Simulation summary

monoclinic N3 Na1 [No. 12] | PET-OMat-S (machine-learned potential) | volume: 15 Å³ per atom